single antimony atom on the (100) face of iron
functional: RPBE
ΔE_ex (exchange with a surface atom): 0.894 eV

one cobalt adatom on a 1×1 commensurate copper overlayer two atomic layers thick on Rh(111)
functional: PBEsol
remark: the added element's arrangement is assumed
ΔE_ex (exchange with a surface atom): -0.581 eV

one Mn atom adsorbed on the Cu(110) slab with an applied equibiaxial tensile strain of 1.5%
functional: r²SCAN+rVV10
ΔE_ex (exchange with a surface atom): -0.168 eV

a single Y adatom on Pt(100)
functional: r²SCAN+rVV10
ΔE_ex (exchange with a surface atom): -0.169 eV